Calculated properties

When rhombohedral GeAs2S4 [R-3m, No. 166] is calculated with HSE06+D3, the theoretical band gap is 1.08 eV. We ran DFT (r2SCAN) on monoclinic Th3IrTe2 [C2/m, No. 12] and found that its theoretical band gap is 0.00 eV. We ran DFT (r2SCAN) on perovskite cadmium hafnate and found that its bulk modulus is 189 GPa. When hexagonal CaGa2P2 [P6_3/mmc, No. 194] is calculated with PBEsol, with the gap widened to HSE06's, the electronic permittivity with the gap widened to HSE06's is 10.6 and the static permittivity with the gap widened to HSE06's is 17.2. When delafossite AgFeO2 [R-3m] is calculated with r²SCAN+U, the free path beyond which half of the heat is carried at 300 K by the Boltzmann equation in r2SCAN+U is 49.1 nm and the share of the heat-carrying phonons' scattering that is by four-phonon collisions at 300 K by the Boltzmann equation in r2SCAN+U is 17.1 %. We ran DFT (r2SCAN) on ScHf3N4 [Pm-3m] and found that its volume is 11.5 Å³/atom. When La3Al5O12 garnet is calculated with DFT (r2SCAN), the lattice thermal conductivity along a at 300 K by the Boltzmann equation in r2SCAN is 7.97 W/(m K), the lattice thermal conductivity along b at 300 K by the Boltzmann equation in r2SCAN is 7.97 W/(m K), the lattice thermal conductivity along c at 300 K by the Boltzmann equation in r2SCAN is 7.97 W/(m K), the free path beyond which half of the heat is carried at 300 K by the Boltzmann equation in r2SCAN is 214.8 nm, the mean lattice thermal conductivity with one isotope of each element at 300 K by the Boltzmann equation in r2SCAN is 8.02 W/(m K) and the share of the heat-carrying phonons' scattering that is by four-phonon collisions at 300 K by the Boltzmann equation in r2SCAN is 3.4 %. We ran DFT (r2SCAN) on trigonal Ta4MoFe [P-3m1, No. 164] and found that its shear modulus is 66 GPa and its Young's modulus is 178 GPa. We ran DFT (r2SCAN) on tetragonal HfTi2Sb [P4_2/mmc, No. 131] and found that its theoretical band gap is 0.00 eV. When Ca3N2 [Ia-3] is calculated with hybrid DFT (HSE06), the theoretical band gap is 2.08 eV. Experimentally, Ca3N2 (Ia-3) has a band gap of 1.55 eV (α, anti-bixbyite). We ran r²SCAN with the coupling to phonons on Ca3Ag3SiP2 [P-62m] and found that its Sommerfeld coefficient γ in r2SCAN, with any correction for spin-orbit coupling is 5.85 mJ/(mol K²). When monoclinic MnCo3B4 [Pm, No. 6] is calculated with r²SCAN+DMFT at 600 K with a fixed double counting (remark: with mostly assumed scattering), the paramagnet's electronic thermal conductivity at 600 K by DMFT is 9.4 W/(m K).